First-principles data

Crystal, Symmetry, Case, Method, Remark, Result, experiment
Ge3N2, "R-3m, No. 166", -, DFT-LDA, -, volume 12.3 Å3/atom, -
KNaHOCl, "Pm, No. 6", -, HSE06+BSE, -, lowest direct exciton binding energy 1.265 eV; E_X (lowest bright state) 4.296 eV; RI at 589 nm (incl. excitons) 1.699, -
AlB3P2Sb2, "Cmm2, No. 35", at 3 GPa, r2SCAN meta-GGA, -, d_max from P to its first coordination shell 2.270 Å; relative change in volume ΔV/V_0 -2.723 %, -
Fe3CoSn8, "P422, No. 89", -, r2SCAN meta-GGA, -, net magnetic moment μ 0.04 μB/atom, -
SiC, P42/mnm, -3% uniaxial strain along [100], evGW@r²SCAN, -, calculated E_g (direct) 3.797 eV, "unstrained SiC (cubic, F-43m): smallest direct gap 6.0 eV (300 K)"
Rb2CuAuC4, Pmmm, -, r2SCAN meta-GGA, -, lowest optical phonon frequency at Γ (imaginary shown as negative) 25.02 cm^-1, -
Sr3Ca5Ru2N8, "P1, No. 1", -, SevenNet-0 (machine-learned potential), doubtful: the cell and its end members may not have kept one structure, ΔH_mix relative to Ca4RuN4 (P-1) and Sr4RuN4 (P-1) 2.411 meV atom⁻¹, -
MgScRu, "P-62m, No. 189", -, DFT (PBEsol), -, bulk elastic modulus 103 GPa, -